DFT results

formula	case	method	remark	result
methylated amorphous SiO2 (a model of SiOCH), with 2.8 Si-CH3 and 1.4 OH per nm²	reaction O-H* + Cu(hfac)2 → O-Cu(hfac)* + Hhfac (Cu(hfac)2 = bis(hexafluoroacetylacetonato)copper) at a full inhibitor layer of (dimethylamino)trimethylsilane (bound by SiMe3(NMe2) + H* → SiC3H9* + C2H7N; 0.7 per nm²), 1.45 nm² cell, gas at 10 Pa	transition-state theory on ωB97M-V//r2SCAN+rVV10	not checked against measurements; crowded by its periodic images; no saddle was found; one patch of a glass that a learned potential made; the products lie above the transition state; the slab may have a lower form; with estimated vibrations	log10 of the net rate per site in s⁻¹, ignoring competing reactions (150 °C) -9.5; log10 of the net rate per site in s⁻¹, ignoring competing reactions (250 °C) -7.1; log10 of the net rate per site in s⁻¹, ignoring competing reactions (350 °C) -5.5
bare Ru(0001) surface	reaction Hf(NMe2)4 → C8H23HfN4* + H* (by C-H scission; Hf(NMe2)4 = tetrakis(dimethylamido)hafnium) at a full inhibitor layer of 1,3-diisopropylimidazol-2-ylidene (bound by IiPr → C9H15N2* + ½ H2; 1.9 per nm²), supercell area 1.57 nm², p_gas = 10 Pa	transition-state theory on rev-vdW-DF2//r2SCAN+rVV10	not checked against measurements; with estimated vibrations	Arrhenius activation energy of the reaction from the adsorbed state (250 °C) 1.22 eV; log10 of the rate constant of the reaction from the adsorbed state in s⁻¹ (250 °C) -3.2; log10 of the reaction probability per collision (250 °C) -17.2
bare Cu(111) surface	reaction [CH3O3S]* + Hf(NMe2)4 → NMe2* + [CH3O3S]Hf(NMe2)3* (Hf(NMe2)4 = tetrakis(dimethylamido)hafnium) at a full inhibitor layer of methanesulfonic acid (bound by MeSO3H → CH3SO3* + ½ H2; 5.4 per nm²), supercell area 1.48 nm², p_gas = 10 Pa	transition-state theory on optB88-vdW//r2SCAN+rVV10	not checked against measurements; a lower path may exist; an inhibitor lifts off the surface, over an unknown barrier; from a constrained structure, not a true saddle; includes a rearrangement of the surface; other bonds change too; the reference layer relaxed to a lower form; the top may be a constrained point on the way into the layer; with estimated vibrations	log10 of the rate constant of the reaction from the adsorbed state in s⁻¹ (250 °C) 3.1
bare TiN(100) surface	reaction [C4H6O2]H* + RuO4 → [C4H6O2]ORuO2(OH)* at a full inhibitor layer of butanoic acid (bound by nPrCOOH → C4H7O2* + ½ H2; 5.6 per nm²), 1.78 nm² supercell	r2SCAN+rVV10	not checked against measurements; an unconfirmed saddle; the adsorbed precursor is ionized, so this holds only at about one per cell	activation barrier (from the adsorbed state) 1.38 eV
amorphous HfO2 with 6.7 OH per nm²	HfCl4 adsorbed on a full inhibitor layer of butylamine (bound by BuNH2 + OH* → C4H10N* + H2O; 4.2 per nm²), 1.19 nm² cell, gas at 10 Pa	transition-state theory on rev-vdW-DF2//r2SCAN+rVV10	not checked against measurements; it binds more strongly between the inhibitors; one patch of a glass that a learned potential made; rates may be too high at low temperature; with estimated vibrations	log10 of the equilibrium fractional coverage by the intact molecule, ignoring reactions (250 °C) -9.6
bare W(110) surface	reaction HfCp(NMe2)3 → Hf(C5H5)(NMe2)2* + NMe2* (HfCp(NMe2)3 = (cyclopentadienyl)tris(dimethylamido)hafnium) at a full inhibitor layer of butanethiol (bound by BuSH → C4H9S* + ½ H2; 6.1 per nm²), less one molecule per cell,, 1.48 nm² supercell	rev-vdW-DF2//r2SCAN+rVV10	not checked against measurements; from a constrained structure, not a true saddle; the reference layer relaxed to a lower form	transition-state energy (relative to the separated reactants) 5.75 eV; activation barrier (from the adsorbed state) 6.30 eV; shift of the transition-state energy by the inhibitor (inhibited less uninhibited surface, each at its best site) 8.13 eV